Calculated properties

| Compound | Symmetry | Theory | Remark | Energy relative to the I4/m order [meV/atom] |
|---|---|---|---|---|
| Sr₂TiPtO₆ | P4/mcc | optB88-vdW | doubtful: it includes the strain energy of another functional's geometry | 34.05 |
| ScPb₂TaO₆ | P4/mcc | AM05 | doubtful: it includes the strain energy of another functional's geometry | 23.51 |